Relaxed structures from a DFT study of interstitial O near the interface of monoclinic HfO2(001) on amorphous SiO2

They can include metastable forms and reference structures, such as a clean host or a free molecule. Learned potentials proposed many of the starting structures, and made any amorphous part.

A periodic cell (Hf50O179Si39, charge -2), relaxed in HSE06:
268
Lattice="11.4649 0 0 0.1224 11.5557 0 0 0 26.6217" pbc="T T T"
O 10.517 1.823 0.121
O 0.528 4.076 0.065
O 2.886 8.636 0.11
O 7.947 8.814 0.099
O 3.476 11.325 0.092
O 1.172 6.734 0.203
O 6.215 4.152 0.311
O 2.804 2.299 0.516
O 9.634 5.31 0.488
O 0.601 9.312 0.526
O 7.477 0.248 0.633
Hf 5.709 11.405 0.711
O 5.444 7.018 0.795
Hf 3.534 6.777 1.008
Hf 10.012 9.01 0.99
Hf 0.807 2.228 1.238
Hf 7.802 4.476 1.273
Hf 9.146 0.778 1.431
Hf 4.779 3.193 1.401
Hf 0.148 5.586 1.593
Hf 2.438 10.103 1.573
Hf 6.837 7.978 1.69
O 1.225 0.315 1.776
O 8.349 2.673 1.82
O 3.654 4.878 1.752
O 5.893 9.731 1.895
O 10.645 7.346 1.996
O 5.509 1.439 2.357
O 10.159 10.681 2.405
O 0.944 3.776 2.543
O 7.771 6.164 2.464
O 3.322 8.366 2.578
O 10.853 1.74 2.74
O 8.641 8.665 2.721
O 6.339 4.006 2.83
O 1.74 6.277 2.775
O 3.902 10.966 2.781
O 3.604 2.856 3.24
O 10.358 5.115 3.218
O 8.182 0.554 3.303
O 1.289 9.746 3.278
O 5.934 7.589 3.507
Hf 0.249 0.007 3.674
Hf 7.188 2.292 3.716
Hf 2.664 4.617 3.7
Hf 9.526 6.974 3.731
Hf 4.881 9.355 3.769
Hf 4.014 1.053 4.057
Hf 1.81 7.932 4.148
Hf 8.702 10.291 4.13
Hf 10.9 3.349 4.172
Hf 6.362 5.686 4.195
O 1.979 0.802 4.391
O 8.896 3.049 4.492
O 4.364 5.405 4.452
O 11.266 7.566 4.548
O 6.693 10.032 4.471
O 5.915 1.318 5.049
O 10.589 10.56 5.045
O 1.357 3.641 5.085
O 8.264 5.936 5.107
O 3.691 8.258 5.155
O 11.195 1.469 5.327
O 6.653 3.781 5.386
O 2.113 6.084 5.374
O 9 8.392 5.372
O 4.428 10.729 5.359
O 3.648 2.022 5.918
O 10.543 4.372 5.949
O 1.413 8.955 5.92
O 8.326 11.266 5.951
O 6.003 6.586 6.051
Hf 1.637 1.736 6.294
Hf 6.327 10.949 6.339
Hf 8.525 4.046 6.365
Hf 3.973 6.361 6.374
Hf 10.896 8.631 6.364
Hf 9.947 0.417 6.746
Hf 5.377 2.741 6.75
Hf 0.825 5.072 6.788
Hf 7.738 7.358 6.824
Hf 3.155 9.657 6.767
O 2.161 11.433 7
O 8.971 2.205 7.091
O 4.409 4.518 7.089
O 6.758 9.13 7.119
O 11.368 6.866 7.211
O 10.94 10.277 7.637
O 6.27 1.023 7.695
O 1.703 3.347 7.678
O 8.614 5.65 7.741
O 4.049 7.952 7.747
O 0.15 1.291 7.922
O 7.075 3.611 7.994
O 2.505 5.903 7.989
O 9.401 8.193 8.044
O 4.832 10.513 7.969
O 2.077 9.325 8.507
O 8.908 0.094 8.57
O 4.39 2.449 8.565
O 11.232 4.732 8.576
O 6.742 7.063 8.68
Hf 7.955 1.879 8.946
Hf 1.152 11.134 8.883
Hf 3.412 4.221 8.965
Hf 5.705 8.824 9.017
Hf 10.289 6.515 9.086
Hf 0.214 2.914 9.345
Hf 4.8 0.593 9.355
Hf 7.181 5.216 9.445
Hf 2.559 7.539 9.441
Hf 9.407 9.816 9.431
O 2.776 0.39 9.56
O 9.683 2.57 9.714
O 5.169 4.926 9.784
O 7.403 9.581 9.776
O 0.582 7.063 9.921
O 2.092 3.217 10.249
O 11.329 10.152 10.18
O 6.692 0.854 10.347
O 9.039 5.408 10.343
O 4.482 7.737 10.339
O 0.527 1.033 10.523
O 7.394 3.311 10.577
O 2.917 5.613 10.595
O 5.138 10.248 10.624
O 9.757 7.94 10.752
O 2.167 8.741 11.042
O 4.421 1.606 11.113
O 11.314 3.877 11.198
O 9.04 10.807 11.219
Hf 2.419 1.326 11.444
O 6.802 6.162 11.439
Hf 9.277 3.548 11.592
Hf 4.789 5.951 11.596
Hf 7.09 10.516 11.721
Hf 0.225 8.213 11.764
Hf 10.864 11.492 11.827
Hf 6.27 2.202 11.971
Hf 1.565 4.641 12.004
Hf 3.751 9.49 12.05
O 2.728 11.128 12.137
O 9.525 1.617 12.337
Hf 8.448 7.051 12.365
O 7.496 8.778 12.445
O 5.158 3.99 12.455
O 1.552 6.722 12.556
O 11.185 9.788 12.726
O 2.609 2.982 12.774
O 4.211 7.536 12.916
O 7.327 0.645 13.012
O 9.368 5.006 12.995
O 7.788 3.066 13.138
O 10.539 7.076 13.202
O 5.211 10.711 13.206
O 0.421 0.779 13.302
O 3.358 5.315 13.28
Si 3.983 3.501 13.512
O 4.881 1.892 13.604
O 0.453 4.705 13.63
Si 2.8 6.971 13.605
O 2.292 8.863 13.643
Si 8.498 1.731 13.836
Si 10.603 5.561 13.897
Si 4.724 0.357 14.24
O 7.986 6.861 14.326
O 3.172 0.305 14.685
Si 11.158 0.775 14.736
O 9.97 1.866 14.712
O 10.43 10.959 15.044
O 3.794 3.584 15.087
O 2.436 7.152 15.224
Si 1.789 8.69 15.181
O 7.706 1.693 15.316
O 10.404 5.389 15.501
O 0.209 8.651 15.514
O 5.558 0.313 15.617
O 9.034 8.842 15.682
Si 8.112 7.507 15.771
O 0.873 0.752 15.877
Si 10.419 9.611 15.911
Si 2.415 11.522 15.98
O 2.335 9.901 16.108
Si 6.524 1.412 16.316
O 6.659 7.869 16.375
Si 4.4 3.676 16.553
O 5.739 2.796 16.681
O 4.627 5.25 16.819
Si 10.096 5.725 17.036
O 8.729 6.567 16.971
O 3.04 0.479 17.313
O 10.498 10.013 17.486
O 3.26 3.136 17.563
O 11.31 6.625 17.642
O 4.407 7.795 17.611
Si 5.942 8.332 17.724
O 6.975 0.795 17.754
Si 3.984 6.252 17.903
O 6.166 9.909 17.852
O 2.4 6.088 18.035
O 9.967 4.486 18.118
Si 2.908 1.749 18.288
Si 0.992 6.362 18.743
Si 6.95 11.044 18.684
O 1.394 1.811 18.806
Si 10.068 10.482 18.958
O 6.499 7.697 19.128
O 8.454 10.598 19.13
O 10.677 0.326 19.307
O 4.686 5.802 19.297
O 3.975 1.563 19.471
Si 10.594 4.288 19.621
O 0.536 5.094 19.644
O 1.16 7.653 19.678
Si 0.247 1.426 19.859
Si 5.956 6.471 20.02
O 10.65 9.397 20.021
O 5.985 11.29 19.973
O 10.839 2.763 20.073
O 7.172 5.442 20.243
Si 0.628 8.881 20.539
O 1.756 10.055 20.457
Si 4.763 0.741 20.596
O 9.633 4.887 20.779
O 1.021 0.907 21.209
O 5.677 1.779 21.416
Si 8.182 5.029 21.434
O 3.586 0.009 21.48
O 5.388 6.875 21.496
Si 2.121 11.199 21.557
O 5.131 4.243 22
O 7.642 3.604 22.051
O 0.502 8.444 22.096
Si 6.144 3.018 22.309
Si 4.984 5.75 22.585
O 8.205 6.212 22.566
O 1.708 10.575 23.015
O 3.51 5.88 23.165
Si 0.737 9.314 23.433
O 6.022 2.447 23.83
O 5.987 5.873 23.845
Si 7.393 6.632 23.923
O 10.776 9.807 23.977
O 7.125 8.191 24.223
O 10.144 0.693 24.349
O 11.226 2.979 24.435
O 1.739 4.611 24.388
O 8.286 10.418 24.508
O 3.532 1.438 24.593
Si 3.226 5.168 24.602
O 1.349 8.408 24.615
O 10.763 5.513 24.75
Si 9.81 10.764 24.824
Si 4.818 2.425 24.891
O 4.184 3.897 24.927
Si 0.345 4.344 25.08
Si 11.107 1.604 25.226
O 8.203 6.04 25.19
Si 7.28 9.411 25.3
O 1.148 1.073 25.674
Si 9.71 6.226 25.744
O 5.956 10.196 25.726
O 3.439 6.193 25.765
Si 2.782 1.095 25.992
O 10.159 7.73 25.998
Si 1.389 8.217 26.214
O 5.243 1.833 26.355
O 9.98 10.757 26.434

A periodic cell (Hf50O178Si39), relaxed in r2SCAN:
267
Lattice="11.4649 0 0 0.1224 11.5557 0 0 0 26.6217" pbc="T T T"
O 0.536 4.092 0.048
O 10.486 1.855 0.108
O 2.886 8.648 0.091
O 7.944 8.845 0.111
O 3.452 11.331 0.083
O 1.165 6.745 0.188
O 6.173 4.163 0.298
O 2.786 2.308 0.502
O 9.651 5.314 0.523
O 0.595 9.325 0.508
O 7.46 0.279 0.603
Hf 5.69 11.418 0.669
O 5.457 7.028 0.771
Hf 3.545 6.79 0.967
Hf 10.004 9.029 0.979
Hf 0.783 2.246 1.221
Hf 7.773 4.505 1.248
Hf 9.127 0.799 1.405
Hf 4.736 3.196 1.363
Hf 2.415 10.111 1.549
Hf 0.138 5.597 1.576
O 3.629 4.9 1.745
Hf 6.832 8.004 1.682
O 1.2 0.329 1.775
O 8.33 2.706 1.826
O 5.873 9.753 1.89
O 10.643 7.369 2.005
O 5.483 1.46 2.344
O 10.139 10.706 2.404
O 0.92 3.791 2.534
O 7.759 6.183 2.463
O 3.304 8.377 2.569
O 10.824 1.76 2.743
O 8.626 8.686 2.733
O 6.313 4.035 2.827
O 1.703 6.293 2.795
O 3.865 10.981 2.778
O 3.554 2.864 3.215
O 10.327 5.126 3.224
O 8.139 0.568 3.277
O 1.249 9.749 3.264
O 5.908 7.604 3.504
Hf 0.221 0.018 3.659
Hf 7.161 2.313 3.694
Hf 2.638 4.632 3.683
Hf 9.508 6.988 3.72
Hf 4.857 9.374 3.749
Hf 3.986 1.073 4.022
Hf 1.788 7.951 4.123
Hf 8.684 10.323 4.109
Hf 10.869 3.369 4.154
Hf 6.339 5.705 4.175
O 1.949 0.799 4.403
O 8.871 3.016 4.546
O 4.337 5.415 4.461
O 6.675 10.05 4.47
O 11.244 7.566 4.572
O 5.88 1.335 5.04
O 1.318 3.656 5.078
O 8.238 5.947 5.119
O 10.562 10.571 5.06
O 3.663 8.268 5.152
O 11.16 1.487 5.345
O 6.624 3.801 5.397
O 2.076 6.101 5.395
O 8.971 8.411 5.391
O 4.395 10.746 5.35
O 3.609 2.07 5.885
O 10.507 4.418 5.946
O 1.381 9.008 5.906
O 8.295 11.355 5.933
O 5.972 6.61 6.056
Hf 1.607 1.757 6.275
Hf 10.873 8.649 6.35
Hf 6.3 10.984 6.31
Hf 8.498 4.064 6.372
Hf 3.943 6.376 6.364
Hf 9.916 0.444 6.747
Hf 5.333 2.759 6.718
Hf 3.131 9.671 6.736
Hf 0.784 5.094 6.763
Hf 7.711 7.367 6.8
O 2.179 11.475 7.048
O 4.372 4.542 7.105
O 6.738 9.154 7.105
O 9.053 2.294 7.251
O 11.351 6.897 7.254
O 6.248 1.065 7.696
O 1.637 3.38 7.672
O 10.893 10.294 7.669
O 8.588 5.67 7.77
O 4.024 7.978 7.755
O 0.121 1.293 7.941
O 4.8 10.549 7.943
O 7.033 3.626 8.009
O 2.457 5.936 8.016
O 9.369 8.207 8.066
O 4.268 2.433 8.507
O 2.012 9.309 8.484
O 8.825 0.088 8.554
O 11.134 4.738 8.596
O 6.695 7.076 8.684
Hf 1.151 11.133 8.878
Hf 7.894 1.881 8.979
Hf 3.352 4.232 8.952
Hf 5.685 8.85 8.959
Hf 10.264 6.556 9.09
Hf 4.719 0.621 9.316
Hf 0.145 2.921 9.321
Hf 7.129 5.229 9.427
Hf 2.531 7.569 9.43
Hf 9.415 9.841 9.39
O 2.747 0.247 9.712
O 7.409 9.581 9.738
O 5.129 4.94 9.79
O 0.55 7.149 9.969
O 9.664 2.212 10.079
O 1.967 3.256 10.227
O 11.293 10.226 10.257
O 6.562 0.876 10.35
O 8.99 5.449 10.407
O 4.452 7.766 10.356
O 0.569 1.086 10.465
O 7.36 3.328 10.569
O 2.885 5.621 10.584
O 5.111 10.248 10.558
O 9.782 8.021 10.782
O 4.268 1.762 11.02
O 2.15 8.868 11.053
O 11.166 3.921 11.171
O 9.03 10.93 11.198
O 6.753 6.181 11.476
Hf 10.585 0.34 11.623
Hf 2.365 1.293 11.575
Hf 9.143 3.654 11.639
Hf 4.756 6.016 11.561
Hf 7.076 10.479 11.624
Hf 0.24 8.361 11.756
Hf 1.422 4.682 11.88
Hf 6.004 2.184 11.979
Hf 3.828 9.496 12.006
Hf 8.47 7.065 12.349
O 1.474 6.765 12.389
O 7.606 8.787 12.373
O 2.929 11.174 12.407
O 5.016 4.003 12.476
O 9.597 1.792 12.835
O 2.507 3.079 12.755
O 11.444 10.232 12.826
O 7.282 0.636 12.92
O 4.062 7.589 12.928
O 0.544 1 13.06
O 7.543 3.102 13.13
O 9.344 5.034 13.085
O 5.524 10.375 13.079
O 10.566 7.165 13.182
O 3.229 5.409 13.293
O 4.878 1.406 13.524
Si 3.737 3.853 13.481
O 0.437 4.773 13.585
Si 2.602 7.044 13.564
Si 8.214 1.733 13.707
O 2.021 8.745 13.762
Si 10.614 5.648 13.926
Si 0.413 11.301 14.054
Si 5.221 11.513 14.213
O 8.13 6.987 14.342
O 10.502 11.165 14.949
O 3.943 3.449 14.973
O 3.99 10.791 14.957
O 2.123 6.874 15.163
O 1.526 11.328 15.198
O 8.16 1.672 15.326
Si 1.588 8.419 15.341
O 6.141 0.118 15.441
O 10.469 5.479 15.531
O 11.487 8.754 15.548
O 8.885 9.182 15.635
Si 8.2 7.699 15.765
Si 10.317 9.85 15.908
Si 2.812 10.796 16.011
Si 6.852 1.298 16.264
O 6.717 7.834 16.37
O 2.442 9.269 16.423
O 5.928 2.623 16.478
Si 4.543 3.462 16.456
O 4.719 5.022 16.818
O 9.003 6.93 16.976
Si 10.258 5.924 17.068
O 3.061 0.136 17.278
O 3.388 2.787 17.353
O 10.467 10.307 17.439
O 0.119 6.708 17.6
O 4.518 7.621 17.592
O 7.19 0.709 17.735
Si 6.005 8.275 17.734
O 6.189 9.871 17.849
Si 4.146 6.07 17.914
O 2.565 5.911 18.094
Si 2.944 1.476 18.171
O 10.027 4.722 18.173
O 1.41 1.595 18.63
Si 7.028 10.972 18.697
Si 1.193 6.388 18.772
Si 10.111 10.504 18.998
O 6.592 7.678 19.137
O 8.497 10.482 19.202
O 4.906 5.651 19.279
O 3.977 1.382 19.388
O 10.656 0.334 19.492
Si 10.686 4.383 19.649
O 0.609 5.213 19.715
O 1.443 7.706 19.656
Si 0.326 1.433 19.822
O 10.999 2.829 19.916
O 10.803 9.312 19.854
Si 6.09 6.436 20.039
O 6.061 11.266 19.966
O 7.342 5.466 20.294
O 1.831 10.149 20.434
Si 0.778 8.907 20.483
Si 4.819 0.706 20.578
O 9.75 4.832 20.892
O 1.162 1.019 21.173
O 5.721 1.823 21.303
O 3.676 0.023 21.538
Si 8.286 5.003 21.52
O 5.451 6.862 21.478
Si 2.193 11.267 21.568
O 5.166 4.246 21.966
O 0.574 8.495 22.041
O 7.684 3.585 22.092
Si 6.167 3.012 22.277
Si 5.012 5.745 22.566
O 8.281 6.17 22.672
O 1.715 10.638 23.008
O 3.528 5.886 23.127
Si 0.758 9.352 23.401
O 5.982 2.401 23.777
O 5.993 5.845 23.85
O 10.783 9.82 23.945
Si 7.396 6.6 23.979
O 7.129 8.166 24.248
O 10.122 0.707 24.331
O 11.228 2.992 24.415
O 1.718 4.663 24.357
O 8.284 10.412 24.497
O 3.491 1.432 24.57
Si 3.222 5.179 24.563
O 1.353 8.428 24.587
Si 4.788 2.413 24.848
O 10.723 5.517 24.751
Si 9.811 10.768 24.802
O 4.162 3.892 24.893
Si 0.335 4.364 25.06
Si 11.082 1.621 25.209
O 8.154 6.023 25.296
Si 7.28 9.41 25.292
O 1.114 1.073 25.68
O 3.452 6.2 25.735
O 5.946 10.195 25.713
Si 9.693 6.227 25.77
Si 2.75 1.097 25.974
O 10.14 7.739 26
Si 1.386 8.23 26.187
O 5.222 1.833 26.322
O 9.98 10.772 26.422
